{"formula": "Sc2BiLaO6", "sg": "No. 146", "xc": "CAM-B3LYP+SOC", "bulk elastic modulus [GPa]": 111}